Calculated properties

| formula | space group | system | method | remark | result |
|---|---|---|---|---|---|
| Cr3N2 | R-3m | - | DFT-LDA | - | cell volume per atom 8.4 Å³ per atom |
| PtRh3 | P4/mmm, No. 123 | in the unit cell of PtAu3 | HSE | - | calculated bandgap 0.00 eV |
| Zn4InGaO7 | P6_3/mmc, No. 194 | (0001) biaxial strain, ε = +1.2% | r²SCAN+D3(BJ) | - | average ε∞ 4.180; static refractive index n(0) averaged over directions 2.044 |
| SrAsH | P2_1/m, No. 11 | (010) biaxial strain, ε = +1.6% | GGA-PBEsol | - | elastic strain energy 2.186 meV atom⁻¹; avg. in-plane stress (+ = tension) 1.035 GPa |
| Nb2Ni | I4/mcm, No. 140 | (100) biaxial strain, ε = +0.8% | GGA-PBEsol | - | cell volume per atom 15.4 Å³ per atom |
| Hg4Zn2S3Se3 | P3m1, No. 156 | under biaxial strain of -2.25% in the (0001) plane, other dimensions fixed | PET-OMAD-S (machine-learned potential) | - | softest optical mode frequency at q = 0 (negative if unstable) 11.96 cm^-1 |
| GaAl6P7 | I-4m2, No. 119 | - | r²SCAN | without LO-TO splitting | highest-frequency Γ mode without LO–TO splitting 493 cm^-1 |
| InB2N2P | P3m1, No. 156 | - | r²SCAN+D3(BJ) | - | formation enthalpy 0.11 eV atom⁻¹ |
| ZrAgGa2 | P4/mmm | - | HSE | - | cell volume per atom 17.6 Å³ per atom |
| TiNb2Mo5 | I4/mmm, No. 139 | - | GGA-PBEsol | - | softest optical mode frequency at q = 0 (negative if unstable) 170.2 cm^-1; phonon-induced electrical resistivity parallel to the basal plane at 300 K 5.824 μΩ·cm; ρc (phonon-limited, 300 K) 5.876 μΩ·cm; electron-phonon coupling strength λ 0.332; electronic MFP λe (T = 300 K) 11.91 nm |
| rock-salt ScSe | Fm-3m, No. 225 | (001) biaxial strain, ε = +2% | HSE12s | - | softest optical mode frequency at q = 0 (negative if unstable) 218.4 cm^-1 |
| LaO | Fddd, No. 70 | - | HSE | doubtful: it includes the strain energy of another functional's geometry | formation enthalpy -2.93 eV atom⁻¹ |
| NbB | Pnma, No. 62 | - | GGA-PBEsol | without LO-TO splitting | highest-frequency Γ mode without LO–TO splitting 638 cm^-1 |
| CuTi2Sb3 | P-4m2 | - | DFT-LDA | - | D(E) averaged from about 0.4 eV below to about 0.4 eV above EF 0.750 states/eV per atom |
| InAl5AsSb5 | P3m1, No. 156 | pressure: 6 GPa | r²SCAN | - | cell volume per atom 26.8 Å³ per atom |
| MgZn3Se3Te | P3m1, No. 156 | - | evGW0@r²SCAN | - | calculated minimum direct band gap 1.985 eV |
| BaAg2HfSe3S | P1 | - | PET-OMat-S+D3(BJ) (machine-learned potential) | - | cell volume per atom 26.7 Å³ per atom |
| HfZr3V4Ge4 | I4mm, No. 107 | - | PET-MAD-S 1.6 (machine-learned potential) | - | formation enthalpy -0.73 eV atom⁻¹ |
| D019 Ni3Sn | - | - | HSEsol | - | D(E) averaged from about 0.2 eV below to about 0.2 eV above EF 0.325 states/eV per atom |
| Cr5Ta | P6/mmm, No. 191 | - | r²SCAN | - | D(E) averaged from about 0.2 eV below to about 0.2 eV above EF 0.795 states/eV per atom; isotropic shear modulus μ (Hill approximation) 57.37 GPa; polycrystalline Young's modulus (Hill) 159.6 GPa; ν_VRH 0.391; longitudinal wave velocity of the polycrystalline aggregate 5.849 km s⁻¹; shear sound speed (polycrystalline) 2.478 km s⁻¹ |
| In2Si2O7 | C2/m, No. 12 | under uniaxial strain of -2.4% in the [010] direction | optB86b-vdW | - | elastic strain energy 2.847 meV atom⁻¹; σ_uniaxial (tensile > 0) -2.978 GPa |
| Ba2Cd2Au4ZnCu | C222, No. 21 | - | r²SCAN | doubtful | D(E) averaged from about 0.2 eV below to about 0.2 eV above EF 0.363 states/eV per atom |
| NaBHfO4 | I-4, No. 82 | - | HSE | - | calculated bandgap 5.82 eV |
| HfZr4TiSn2 | C2/m, No. 12 | - | PET-OMat-S (machine-learned potential) | - | formation enthalpy -0.32 eV atom⁻¹ |
| CdInAlSe3Te | P1 | +3.6% uniaxial strain along [100], other dimensions held | PET-OMat-S (machine-learned potential) | - | elastic strain energy 4.664 meV atom⁻¹; σ_uniaxial (tensile > 0) 1.355 GPa |
| CdGa4P4Se | R3m | -1% uniaxial strain along [0001] | SCAN+rVV10 | - | calculated minimum direct band gap 1.517 eV |
| ZnAg | P-3m1 | - | HSE | - | D(E) averaged from about 0.2 eV below to about 0.2 eV above EF 0.208 states/eV per atom; average vF 10.13 10⁵ m/s |
| Mg4Sc4ZnAg | Cmmm, No. 65 | - | r²SCAN | - | calculated bandgap 0.00 eV |
| Ba2GaAl | R3m, No. 160 | (0001) biaxial strain, ε = +1.5% | r²SCAN | - | relative change in the (0001) interplanar spacing -0.289 % |
| MgCdSSe | Pmc21 | - | DFT-LDA | - | average ε∞ 5.540; static refractive index n(0) averaged over directions 2.354 |
| Rb2CdF4 | I4/mmm, No. 139 | under biaxial strain of +1.6% in the (001) plane, other dimensions fixed | GGA-PBEsol | - | elastic strain energy 2.754 meV atom⁻¹; avg. in-plane stress (+ = tension) 1.369 GPa |
| C2N2 | Pbca, No. 61 | pressure: 4 GPa | HSE06+D3 | - | calculated bandgap 5.43 eV |